When CaB2C4 (space group Amm2) is calculated with r2SCAN+rVV10, the formation energy is -0.32 eV per atom.
We ran r2SCAN meta-GGA on Mn9Co8Al18As (space group C2/m) and found that its formation energy is -0.34 eV per atom.
We ran r2SCAN+rVV10 on monoclinic KCuPtSe₅ (space group No. 11) and found that its formation energy is -0.47 eV per atom.
As measured, SnSe2 (P-3m1) has a formation enthalpy of -124.7 kJ/mol, or -0.4308 eV/atom (298 K). When 4H-SnSe₂ is calculated with vdW-DF-cx, the formation energy is -0.34 eV per atom.
When PdSn3 (space group Cmce) is calculated with DFT (PBEsol), the formation energy is -0.33 eV per atom.
When cubic UV₂Al₂₀ (space group No. 227) is calculated with r2SCAN meta-GGA, the formation energy is -0.21 eV per atom.
We ran r2SCAN meta-GGA on Ni5Cu3 (space group R-3m) and found that its formation energy is 0.01 eV per atom.
We ran HSE06 hybrid DFT on triclinic Ca₄HfN₄ (space group No. 2) and found that its formation energy is -1.16 eV per atom.
We ran r2SCAN+rVV10 on LuScO2 (space group R-3m) and found that its formation energy is -3.18 eV per atom.
We ran r2SCAN meta-GGA on rhombohedral Zn₂ScSbO₆ (space group No. 146) and found that its formation energy is -2.14 eV per atom.
We ran r2SCAN meta-GGA on rhombohedral Li₃NdSe₃ (space group No. 148) and found that its formation energy is -1.70 eV per atom.
When rhombohedral Ta₆Nb (space group No. 148) is calculated with r2SCAN+rVV10, the formation energy is 0.00 eV per atom.
We ran r2SCAN meta-GGA on cubic AuGa₂₆As₂₇ (space group No. 216) and found that its formation energy is -0.41 eV per atom.
When Lu2Ir5B4 (space group Fmmm) is calculated with r2SCAN meta-GGA, the formation energy is -0.79 eV per atom.
We ran r2SCAN meta-GGA on tetragonal ReAl (space group No. 129) and found that its formation energy is -0.36 eV per atom.
We ran HSE06 hybrid DFT on Cr2SnTeO8 (space group Cmmm) and found that its formation energy is -1.71 eV per atom.